Simulation summary

Crystal; Space group; Case; Method; Remark; Result
Ge₃Si; R3m; -; optB86b-vdW; doubtful: it includes the strain energy of another functional's geometry; formation enthalpy 0.02 eV per atom
CuAl2-type In₂Cu; I4/mcm; -; DFT (r2SCAN); -; D(E) averaged from about 0.2 eV below to about 0.2 eV above E_F 0.371 states/eV per atom
Pb4Mg2S3Se3; C2/m; -; hybrid DFT (HSE06); -; atomic volume 25.1 A^3/atom
ScSbNi₂O₆; R3; -; EV93; not the ground state; magnetic moment per atom 0.40 μB per atom
BiSr₂SbO₆; C2/m; -; r2SCAN+D4; -; electron effective mass 0.44 m0
AlYCO; R-3m; -; SOGGA11; -; harmonic mean of the directional hole effective masses 0.436 m0
Al₄NbZr; P6/mmm; -; HISS+SOC; -; atomic volume 16.9 A^3/atom
AlRu₇; P-6m2; -; PET-OMAD-S (machine-learned potential); -; atomic volume 13.4 A^3/atom
scheelite lutetium vanadate; -; -; DFT (r2SCAN); -; static dielectric constant ε_0 15.9
Zn₄MgS₃Se₂; R3m; -; DFT (r2SCAN); -; electron effective mass 0.19 m0
Cu3AsSe3S; R3m; -; r2SCAN+D4; -; formation enthalpy -0.21 eV per atom
Sn₄Se₅; I4/m; -; DFT (PBEsol); -; "elastic modulus C33 96.24 GPa; elastic modulus C44 10.89 GPa; ν (Hill average) 0.333; longitudinal acoustic velocity (polycrystalline average) 3.386 km/s; shear sound speed (polycrystalline) 1.695 km/s; Θ_D (elastic) 189.3 K"
Zn₂CdMg₂O₅; R-3m; ε_[1-100] = -0.75%, uniaxial; DFT (PBEsol); without LO-TO splitting; ω_max(Γ) 603 cm-1
AuBa₂Sb; Amm2; -; vdW-DF3-opt1; -; atomic volume 35.5 A^3/atom
CuAuCo; P3m1; (11-20)-plane biaxial strain: +2%; DFT (r2SCAN); -; "unit cell dimension a 2.741 Å; c 6.625 Å; mass density 12.54 g/cm^3; mean nearest-neighbour distance 2.581 Å; minimum distance from Cu to its nearest neighbors 2.538 Å; distance from Cu to its farthest first-shell neighbor 2.827 Å"
Pb5S4Se; I4/mmm; -; HISS; -; atomic volume 26.9 A^3/atom
RhBiCl₆; C2; -; r2SCAN+D3(BJ); -; lowest ω_opt(Γ) (< 0 if imaginary) -42.38 cm-1
In2AlGaB2P6; P1; -; DFT (r2SCAN); -; atomic volume 18.6 A^3/atom
Ag₃CuTi₂; P-6m2; (11-20)-plane biaxial strain: -1.5%; EAM (force field); without LO-TO splitting; ω_max(Γ) 318 cm-1
Ru₂YMg₂; I4/mmm; -; hybrid DFT (HSE06); -; calculated bandgap 0.00 eV
Hf3TiRh2; P4mm; -; DFT (r2SCAN); -; lowest ω_opt(Γ) (< 0 if imaginary) 63.29 cm-1
GaKSbH; R3m; -; DFT (r2SCAN); -; "ε_∞ (isotropic average) 7.650; n_avg (long-wavelength limit, mean over directions) 2.766"
PdAg₂S₂; Cmc2₁; -; hybrid DFT (HSE06); doubtful: it relaxed to a cell whose proportions differ from the given one's by over 8%; "calculated direct band gap 1.415 eV; harmonic mean of the directional hole effective masses 0.837 m0"
Na2LiZr3Rh3Sn3; Imm2; -; hybrid DFT (HSE06); -; Na–neighbour distance averaged over the 8 closest atoms 2.847 Å